Calculated properties

Crystal & Space group & System & Theory & Result \\
\hline
InNi₂ & C2/m & fixed Cu₂In cell & GGA-PBEsol & DOS near EF (about ±0.2 eV) 1.061 states/eV per atom \\
InSn₂N & R3m & - & SG4 & DOS near EF (about ±0.2 eV) 0.355 states/eV per atom; mean Fermi speed 8.782 10⁵ m/s \\
HgSnS & Cmcm & at 1.5 GPa & rev-vdW-DF2 & DOS near EF (about ±0.2 eV) 0.119 states/eV per atom \\
SnCd₃S₃Se & P4/mmm & - & MS2 & DOS near EF (about ±0.2 eV) 0.149 states/eV per atom \\
Cu₃Se₂ & R32 & under 8 GPa & GGA-PBEsol & DOS near EF (about ±0.2 eV) 0.773 states/eV per atom \\
Ga₃PdNi₂Mg₃ & P6̄ & - & HSE06 & DOS near EF (about ±0.2 eV) 0.257 states/eV per atom \\
W₂HfTa & Fm3̄m & - & GGA-PBEsol & DOS near EF (about ±0.2 eV) 1.079 states/eV per atom; mean Fermi speed 5.954 10⁵ m/s; GH 75.94 GPa; Hill-averaged Young's modulus 204.9 GPa; second-order elastic constant C11 323.8 GPa; second-order elastic constant C12 178.0 GPa \\
Pd₅Fe₃ & P4/mmm & uniaxial strain ε = -2.4% along [100] & r²SCAN & DOS near EF (about ±0.2 eV) 0.569 states/eV per atom; near-EF spin polarization -53.39 %; largest local magnetic moment (spin contribution) 3.236 μ_B \\